Calculated properties

crystal, case, method, remark, result
"self-trapped holes (peroxide, charge state +2) in amorphous In-Zn-O (In:Zn = 1:5)", "avg. of sites at the VB top, E_F at the CB bottom, vs. perfect film", HISS, "a learned potential made the glass; not checked against measurements, and a related check on crystals missed", "defect formation energy, q = +2 3.71 eV"
CH3NH* on Ni/Si-terminated NiSi(111), -, RPBE//rev-vdW-DF2, the same calculation in rev-vdW-DF2 missed its lab check, "formation energy relative to CH4(g), NH3(g) and H2(g) 0.43 eV"
Ti(HI)NI* on N/Ti-terminated TiN(100), -, r²SCAN+rVV10//rev-vdW-DF2, the same calculation in rev-vdW-DF2 missed its lab check, "formation energy relative to Ti(s), HI(g), NH3(g) and H2(g) -2.91 eV"
N_O in amorphous In-Ga oxide (In:Ga = 1:2), "mean over 5 sites with 3 Ga around the defect's anion, Fermi level at the conduction band minimum, against ½N2 and ½O2", DFT-HSE06, "a learned potential made the glass; not checked against measurements, and a related check on crystals missed; a single hole may be bound too weakly", "defect formation energy, q = 0 4.57 eV"
Cl_O in amorphous In-Zn oxide (In:Zn = 2:1), "at an O site originally bonded to Zn at 1.87 Å, In at 2.04 Å, Zn at 2.05 Å, Fermi level at the conduction band minimum, against ½Cl2 and ½O2", HISS, a learned potential made the glass; not checked against measurements; one site in one model, "defect formation energy, q = +1 1.12 eV; defect formation energy, q = -1 1.54 eV"
MoHCp2 adsorbed on Mo/Si-terminated tetragonal MoSi2(110), -, RPBE//rev-vdW-DF2, the same calculation in rev-vdW-DF2 missed its lab check, "E_f [reference phases: Mo(s), CH4(g), H2(g)] 12.72 eV"
N on O's site in amorphous In-Ga oxide (In:Ga = 1:1), "at an O site originally bonded to Ga at 1.82 Å, In at 2.03 Å, Ga at 2.11 Å, Fermi level at the conduction band minimum, against ½N2 and ½O2", DFT-HSE06, "a learned potential made the glass; not checked against measurements, and a related check on crystals missed; a single hole may be bound too weakly; one site in one model; includes a lasting rearrangement of the glass", "defect formation energy, q = 0 4.62 eV"
interstitial F in amorphous InGaZnO4, "at a site where it rests at charge -1 as a fluoride ion, with F bonded to Zn at 1.96 Å, Ga at 2.00 Å, Fermi level at the conduction band minimum, against ½F2", DD-PBE0, a learned potential made the glass; not checked against measurements; one site in one model, "defect formation energy, q = -1 -3.77 eV"